Calculated properties

Task: estimate the PBE0-D3(BJ)//ωB97X-D3(BJ) result for gaseous InF3(CO) (name: carbonyltrifluoroindium) (remark: not checked against measurements).
Answer: adiabatic EA (anion relaxes to weakly associated fragments) 2.13 eV and vertical detachment energy (VDE) of the anion as a loosely bound fragment complex 3.67 eV

Q: What does CCSD(T)//ωB97X-D3(BJ) give for gaseous SnMe3(OSiH3) (name: trimethyl(siloxo)tin) (remark: not checked against measurements; the ion is at best metastable; a dipole-bound anion wouldn't show in this basis)?
A: The adiabatic EA is -0.08 eV.

Task: estimate the PBE0-D3(BJ)//ωB97X-D3(BJ) result for gaseous Fe(acac)2 (name: bis(acetylacetonato)iron).
Answer: adiabatic EA 0.16 eV

Q: What does B2GP-PLYP-D3(BJ)//ωB97X-D3(BJ) give for gaseous ScCl3(NCMe) (name: (acetonitrile)trichloroscandium) (remark: not checked against measurements)?
A: The AEA (anion rearranges) is 1.37 eV and the vertical detachment energy of the rearranged negative ion is 3.25 eV.